| Compound | Space group | System | Functional | Remark | Result |
|---|---|---|---|---|---|
| tetragonal WSb2 | No. 140 | - | DFT (r2SCAN) | - | lattice constant a 6.609 Å; lattice constant c 5.759 Å; density 11.28 g/cm³; mean distance to the nearest neighbour 2.882 Å |
| Ti3S5 | C2/c | - | MACE-MPA-0 (machine-learned potential) | without LO-TO splitting | highest zone-center phonon frequency 344 cm-1 |
| LiLa2FeO6 | R-3 | +1.5% uniaxial strain along [0001] | SevenNet-0 (machine-learned potential) | not the ground state | energy relative to the unstrained cell 0.862 meV/atom; uniaxial stress, positive in tension 1.534 GPa |
| tetragonal MnFe6Co | No. 123 | uniaxial [001] strain of -0.75% | MEAM (force field) | - | volume 12 Å³/atom |
| TiFe2Al | P4/mmm | - | DFT (PBEsol) | - | lowest optical phonon at the zone centre (negative if imaginary) 199.4 cm⁻¹ |
| tetragonal NaTaF6 (sodium hexafluorotantalate) | No. 132 | - | hybrid DFT (HSE06) | - | computed smallest direct gap 8.488 eV; elastic constant C11 47.38 GPa; elastic constant C12 15.23 GPa; elastic constant C13 13.75 GPa; elastic constant C33 38.71 GPa; elastic constant C44 -2.55 GPa |
| rhombohedral Y4Cu2ZnGa | No. 166 | - | SOGGA | - | density of states within about 0.2 eV of the Fermi level 0.947 states/eV per atom |
| tetragonal ordered TaW0.8Mo0.2 | No. 123 | - | DFT (PBEsol) | without LO-TO splitting | highest zone-center phonon frequency 231 cm-1 |
| monoclinic LiS8 | No. 8 | - | rMS-RPBEl | doubtful: the average over energy may be far from the value at the Fermi level itself, and can even change the other way | density of states within about 0.2 eV of the Fermi level 0.186 states/eV per atom |
| Tm3PbSi | Pm-3m | - | DFT (PBEsol) | - | volume 30 Å³/atom |
| monoclinic CdHgZn6Te8 | No. 8 | uniaxial [010] strain of +3% | DFT (PBEsol) | - | mean electron effective mass 0.06 m_e |
| CsTaAs2O8 | C2/m | +0.5% biaxial strain in the (010) plane | DFT (r2SCAN) | - | volume 18 Å³/atom |